{"compound": "clean C54-TiSi2(001) slab", "system": "surface Ti atom (bonded to 4 Si, and to O of the adsorbate; 0.2 Å above the adsorbate-free surface's top heavy atom) beside reacted O3 (split into 3 × O (on Si and Ti)), adsorbed at a surface density of 0.64 × 10¹⁴ per cm²", "method": "RPBE ΔSCF on r2SCAN+rVV10 geometries", "remark": "its lab check passed, but had no case like this; the thin slab distorts; the surface is metastable, as it has a lower form; its calibration, in a metal, may not carry over; other products may be lower", "Ti 2p3/2 core-electron binding energy (CEBE) from EF on a scale anchored to one measured line [eV]": 454.45}
{"compound": "TiN(111), with a full layer of NH in the places of the next N", "system": "Ti atom (in Cl3Ti; bonded to 3 Cl, and to 3 N of the surface) of the adsorbed product of the step N-H* + TiCl4 → N-TiCl3* + HCl, coverage 1.08 per nm²", "method": "r2SCAN ΔSCF on r2SCAN+rVV10 geometries", "remark": "its lab check passed, but had no case like this; an idealized termination; its calibration, in a metal, may not carry over; the product may have lower forms; less sure for a transition metal in a compound", "Ti 2p3/2 core-electron binding energy (CEBE) from EF on a scale anchored to one measured line [eV]": 455.89}